{"compound": "a-InGaZnO (In:Ga:Zn = 1:1:2)", "system": "O atom (neighbours In at 2.11 Å (which has 4 O), Zn at 2.18 Å (4 O), Zn at 2.23 Å (5 O), In at 2.28 Å (5 O); 2.64 Å from the defect) at an O vacancy (charge +1; the missing O was bonded to 2 In and 1 Ga; nearest metals Ga at 1.8 Å, In at 2.2 Å, In at 2.2 Å, Ga at 3.3 Å and Ga at 3.5 Å)", "method": "LAK on r2SCAN geometries", "remark": "a learned potential made the glass; it may ionize in a larger cell; this form is never the stable one in HSE06", "net s spin on the atom (in its PAW sphere) [electrons]": 0.007, "net p spin on the atom (in its PAW sphere) [electrons]": 0.053}
{"compound": "amorphous In-Ga-Zn oxide (In:Ga:Zn = 2:3:1)", "system": "In atom (neighbours O at 2.10, 2.17, 2.23 and 2.36 Å; H at 1.80 Å; nearest metal Ga at 3.17 Å; 1.8 Å from the defect) at an O vacancy holding one H (charge 0; as H on metal; the missing O was bonded to 1 In, 1 Ga and 1 Zn; nearest metals In at 1.9 Å, Zn at 2.1 Å, Ga at 2.3 Å, In at 3.3 Å and In at 3.4 Å)", "method": "HSE06 on r2SCAN geometries", "remark": "a learned potential made the glass; it may ionize in a larger cell; this form is never the stable one in HSE06", "net s spin on the atom (in its PAW sphere) [electrons]": -0.012, "net p spin on the atom (in its PAW sphere) [electrons]": 0.004, "net d spin on the atom (in its PAW sphere) [electrons]": 0.011}
{"compound": "amorphous InGaZnO4 of low density (5.24 g/cm³)", "system": "In atom (neighbours O at 2.06, 2.13, 2.18, 2.19, 2.26 and 2.46 Å; nearest metal Zn at 2.97 Å; 5.59 Å from the defect) at an O vacancy (charge +1; the missing O was bonded to 2 In and 1 Ga; nearest metals In at 1.9 Å, In at 2.0 Å, Ga at 2.1 Å, Ga at 2.9 Å and In at 3.5 Å)", "method": "HSE06 on r2SCAN geometries", "remark": "a learned potential made the glass; this form is never the stable one in HSE06", "net s spin on the atom (in its PAW sphere) [electrons]": 0.003, "net p spin on the atom (in its PAW sphere) [electrons]": 0.002, "net d spin on the atom (in its PAW sphere) [electrons]": 0.001}
{"compound": "a-GaZnO (Ga:Zn = 5:1)", "system": "O atom (neighbours Ga at 1.82 Å (which has 4 O), Ga at 1.90 Å (3 O), Ga at 1.95 Å (5 O); 3.29 Å from the defect) at an O vacancy holding one H (charge 0; as H on metal; the missing O was bonded to 2 Ga and 1 Zn; nearest metals Ga at 1.9 Å, Ga at 2.0 Å, Zn at 2.3 Å, Ga at 3.2 Å and Ga at 3.3 Å)", "method": "r2SCAN", "remark": "a learned potential made the glass; it may ionize in a larger cell; this form is never the stable one in HSE06", "net s spin on the atom (in its PAW sphere) [electrons]": 0.006, "net p spin on the atom (in its PAW sphere) [electrons]": 0.042}
{"compound": "a-InGaZnO (In:Ga:Zn = 1:4:1)", "system": "Ga atom (neighbours O at 1.86, 1.95, 2.00, 2.05, 2.08 and 2.10 Å; nearest metal Zn at 2.82 Å; 4.76 Å from the defect) at an O vacancy (charge +1; the missing O was bonded to 1 In and 2 Ga; nearest metals Ga at 1.8 Å, Ga at 2.0 Å, In at 3.1 Å, Ga at 3.2 Å and Zn at 3.3 Å)", "method": "LAK on r2SCAN geometries", "remark": "a learned potential made the glass; this form is never the stable one in HSE06", "net s spin on the atom (in its PAW sphere) [electrons]": 0.004, "net p spin on the atom (in its PAW sphere) [electrons]": 0.003, "net d spin on the atom (in its PAW sphere) [electrons]": 0.001}
{"compound": "a-InGaO (In:Ga = 1:5)", "system": "Ga atom (neighbours O at 1.91, 1.92, 1.94, 1.96 and 1.97 Å; nearest metal Ga at 3.15 Å; 4.36 Å from the defect) at an O vacancy (charge +1; the missing O was bonded to 4 Ga; nearest metals Ga at 1.9 Å, Ga at 2.2 Å, Ga at 2.3 Å, Ga at 2.4 Å and Ga at 3.5 Å)", "method": "HSE06 on r2SCAN geometries", "remark": "a learned potential made the glass; it may ionize in a larger cell; this form is never the stable one in HSE06", "net s spin on the atom (in its PAW sphere) [electrons]": 0.008, "net p spin on the atom (in its PAW sphere) [electrons]": 0.004, "net d spin on the atom (in its PAW sphere) [electrons]": 0.001}
{"compound": "a-InGaZnO (In:Ga:Zn = 1:3:6)", "system": "O atom (neighbours Ga at 1.92 Å (which has 3 O), Zn at 1.95 Å (4 O), Zn at 2.09 Å (4 O), Zn at 2.11 Å (4 O); 2.79 Å from the defect) at an O vacancy (charge +1; the missing O was bonded to 1 In, 2 Ga and 1 Zn; nearest metals Ga at 1.7 Å, Zn at 2.2 Å, In at 2.6 Å, Ga at 2.8 Å and Ga at 3.1 Å)", "method": "r2SCAN", "remark": "a learned potential made the glass; this form is never the stable one in HSE06", "net s spin on the atom (in its PAW sphere) [electrons]": 0.010, "net p spin on the atom (in its PAW sphere) [electrons]": 0.056}
{"compound": "amorphous In-Ga-Zn oxide (In:Ga:Zn = 1:1:4)", "system": "Zn atom (neighbours O at 1.98, 2.08, 2.09 and 2.16 Å; nearest metal Zn at 2.75 Å; 1.79 Å from the defect) at an O vacancy (charge +1; the missing O was bonded to 2 Ga and 1 Zn; nearest metals Ga at 1.6 Å, Zn at 1.8 Å, Ga at 2.0 Å, Ga at 3.3 Å and Ga at 3.4 Å)", "method": "r2SCAN", "remark": "a learned potential made the glass; it may ionize in a larger cell; this form is never the stable one in HSE06", "net s spin on the atom (in its PAW sphere) [electrons]": 0.019, "net p spin on the atom (in its PAW sphere) [electrons]": 0.017, "net d spin on the atom (in its PAW sphere) [electrons]": 0.015}